1. amorphous InGaZnO₄ with a low mass density of 5.53 g cm⁻³, In atom (bonded to 4 O; to 5 O without the defect; 2.51 Å from the defect) at an O vacancy holding one H (charge +1; as H on metal; the missing O was bonded to 3 In and 1 Ga; nearest metals Ga at 1.9 Å, In at 2.5 Å, In at 2.5 Å, In at 2.6 Å and Ga at 3.3 Å): HSE06 on r2SCAN geometries (remark: such values missed their lab check, which had only other elements; a learned potential made the glass) C_Q (e²qQ/h) of ¹¹⁵In 209 MHz